First-principles data

crystal & symmetry & theory & remark & λa at 295 K, electron mean free path from (ρλ)_a/ρph,a [nm] & EMFP at 295 K, ∥ c (ρλ product / phonon-limited resistivity) [nm] & electron mean free path along [100], weighted by contribution to the current, at 295 K [nm] & current-weighted electron MFP along c at 295 K [nm] \\
\hline
RhB & P63/mmc & r2SCAN + spin-orbit coupling + Boltzmann transport & the same calculation in r2SCAN missed its lab check & 26.3 & 23.1 & 27.7 & 24.0 \\